First-principles data

Ag (Fm-3m)
functional: PBEsol
mean Fermi velocity: 14.12 10⁵ m/s
shear modulus (Hill average): 35.93 GPa
Young's modulus (Hill average): 98.05 GPa
elastic constant C11: 146.1 GPa
elastic constant C12: 107.8 GPa
elastic constant C44: 54.70 GPa
measured: shear modulus = 29 GPa (fcc), Young's modulus = 76 GPa (fcc), C11 = 122 GPa (cubic, single crystal, 298 K, adiabatic), C12 = 93.7 GPa (single crystal, 298 K), C44 = 46.1 GPa (A1, single crystal, 298 K, adiabatic)

D022 VAl3 (I4/mmm), at 3 GPa
functional: r2SCAN
mean Fermi velocity: 2.270 10⁵ m/s

LaPb3 (Pm-3m, no. 221), under 2 GPa pressure
functional: PBE
remark: doubtful
mean Fermi velocity: 5.147 10⁵ m/s

hcp Re (P63/mmc), -1.5% biaxial strain in the (10-10) plane
functional: PBE
remark: doubtful
mean Fermi velocity: 4.815 10⁵ m/s

CoTe (cobalt(II) telluride) (P63/mmc, no. 194)
functional: PBEsol
mean Fermi velocity: 3.733 10⁵ m/s
Drude plasma energy (mean over directions): 4.869 eV
Drude plasma energy (along c): 5.068 eV
resistivity times mean free path, ρλ (mean over directions): 9.856 10⁻¹⁶ Ω m²
resistivity times mean free path, ρλ (in the basal plane): 10.25 10⁻¹⁶ Ω m²
resistivity times mean free path, ρλ (along c): 9.147 10⁻¹⁶ Ω m²

SiTa (Pm-3m, no. 221)
functional: PBE
remark: doubtful
mean Fermi velocity: 4.804 10⁵ m/s

ordered Nb0.5Ta0.5Mo (Cmmm, no. 65)
functional: PBE
remark: doubtful
mean Fermi velocity: 5.829 10⁵ m/s

hcp magnesium metal (P63/mmc, no. 194)
functional: PBEsol
remark: doubtful
mean Fermi velocity: 9.210 10⁵ m/s